* Rb-K-Bi compound RbK2Bi (#187), (11-20) face, 15.4 Å film: WC (remark: doubtful) work function Φ 1.8 eV
* titanium bismuth phosphide Ti6Bi2P (#189), (10-10) face, 18.8 Å film: r²SCAN work function Φ 4.0 eV
* Co-Ni compound CoNi3 (#166), (11-20) face, 3.7 Å film: HSE06 work function Φ 4.1 eV
* Ta-Nb-Mo compound Ta3NbMo2 (#123), (1 1 0) face, 9.1 Å film: HSE06 work function Φ 4.7 eV
* InSnBi (I4mm), (100) surface, 9.0 Å film: r²SCAN work function Φ 4.1 eV
* zirconium titanium silicide ZrTiSi4 (#51), (1 0 0) face, 10.8 Å film: r²SCAN work function Φ 4.4 eV
* Ta4SnC2P (P-6m2), (11-20) surface, 4.9 Å film: HSE06 work function Φ 3.8 eV
* Mo-Cr compound Mo4Cr5 (#139), (1 1 0) face, 12.6 Å film: MS1 work function Φ 4.6 eV
* AuCu5Sn6 (R-3), (11-20) surface, 10.8 Å film: EV93 work function Φ 3.9 eV
* RuNi2Cu2 (R-3m), (10-11) surface, 8.8 Å film: r²SCAN+rVV10 work function Φ 4.8 eV
* Ca-Pd-Bi compound CaPd4Bi2 (#136), (1 0 0) face, 12.0 Å film: r²SCAN work function Φ 3.6 eV
* CaAu3Zn3, (0001) film, about 10 Å thick (on the ordered crystal's own axes): HSE06 work function Φ 3.3 eV
* Pd-Ni compound PdNi4, (110) film, about 9 Å thick ({100} on the underlying cubic axes), with Pt for the outermost Pd: HSE06 (remark: doubtful: the run may have ended in a false, metastable or unconverged electronic or spin state) work function Φ 4.7 eV
* Mg-Ag-Cu compound MgAg2Cu (#119), (1 0 0) face, 7.9 Å film: r²SCAN+rVV10 work function Φ 4.0 eV
* MnPt2Al, (110) film, about 12 Å thick, with Ga for the outermost Al: PBEsol work function Φ 4.7 eV
* Nb-W compound NbW2 (#65), (1 0 0) face, 6.4 Å film: r²SCAN+rVV10 work function Φ 4.2 eV
* Ta-Ru compound TaRu3, (0001) film, about 9 Å thick, with Co for the outermost Ru: PBEsol work function Φ 4.6 eV
* Ta-Nb compound TaNb2 (#139), (0 0 1) face, 19.7 Å film: r²SCAN+SOC work function Φ 3.6 eV
* Sr-Mg-Y compound SrMg2Y (#123), (1 1 0) face, 13.9 Å film: r²SCAN+SOC work function Φ 3.3 eV
* BaBi3 (Pm-3m), (111) surface, 8.8 Å film: HSE06 work function Φ 3.4 eV
* Cr-Ir compound CrIr (#123), (1 0 1) face, 4.3 Å film: r²SCAN (remark: doubtful: the cells may be in different spin or electronic states, so their differences needn't come from the stated change) work function Φ 5.0 eV
* Ta-W compound Ta2W3 (#123), (0 0 1) face, 8.0 Å film: PBEsol work function Φ 4.2 eV
* vanadium germanide V5Ge (#65), (0 1 0) face, 6.1 Å film: r²SCAN-L work function Φ 4.9 eV
* Nb2CSe2, Si-for-C substitution in a sheet, 1 in 9: r²SCAN+SOC work function Φ 5.2 eV